Q: What does r2SCAN+rVV10 give for Ga<sub>Si</sub> in orthorhombic nickel monosilicide [Pnma] (substitution level 1/16) (remark: doubtful: it includes the strain energy of another functional's geometry)?
A: The substitutional energy is 0.20 eV.

Task: estimate the AM05 result for NaBiSSe [R3m].
Answer: electron effective mass m* 0.20 m_0

Q: What does GGA-PBEsol give for Ba2 Nb1 S6 Ti1 [P-3m1]?
A: The a is 6.725 Å, the lattice parameter c is 5.680 Å, the ρ is 4.537 g/cm³, the mean NN distance is 2.618 Å and the minimum nearest-neighbour distance is 2.429 Å.

Q: What does r²SCAN give for In<sub>Cd</sub> in cadmium selenochromite [I4<sub>1</sub>/amd] (substitution level 1/4) (remark: doubtful: the moment doesn't fit the electron count, so bands are partly filled on this k-mesh)?
A: The cell spin magnetic moment is 24.89 μ_B and the maximum local spin moment is 3.274 μ_B.

Q: What does HSE06@PBE give for the (11-20) facet of ordered ZnS<sub>0.5</sub>Te<sub>0.5</sub> [R3m] (6.2 Å thick layer)?
A: The electron affinity χ is 3.41 eV.

Task: estimate the r2SCAN+SOC result for IrPtGeSi [Pmc21] (remark: doubtful: it includes the strain energy of another functional's geometry).
Answer: heat of formation -0.56 eV atom⁻¹

When SnO2 (P42/mnm) is measured, the electron affinity is 4.8 eV.
Task: estimate the PW91 result for the (100) facet of rutile tin(IV) oxide [P4<sub>2</sub>/mnm] (9.6 Å thick layer).
Answer: electron affinity χ 6.73 eV

Task: estimate the HSE06@PBE result for Cd2SSe [R3m].
Answer: computed band gap 1.52 eV

Q: What does PET-OMat-S (machine-learned potential) give for the (11-20) surface of NiAs-type CrSb [P63/mmc] (4.0 Å film)?
A: The E<sub>surf</sub> is 0.73 J m-2.

Task: estimate the GGA-PBEsol result for the (110) facet of Ge2 Ni1 Ti1 [Pmn2<sub>1</sub>] (9.8 Å thick layer) (remark: doubtful: it includes the strain energy of another functional's geometry).
Answer: E<sub>surf</sub> 0.91 J m-2

Task: estimate the DFT-LDA result for B2 NiAl [Pm-3m].
Answer: DOS near E<sub>F</sub> (about ±0.2 eV) 0.412 states/eV per atom and ⟨v<sub>F</sub>⟩ 7.050 10⁵ m/s

Task: estimate the MACE-MPA-0 (machine-learned potential) result for neutral P<sub>Mo</sub> (site 2 of 2) in molybdenum monophosphide [P6<sub>3</sub>/mmc] (supercell size: 32 atoms, chemical potential limit: Mo-rich).
Answer: formation energy E<sub>f</sub> 4.79 eV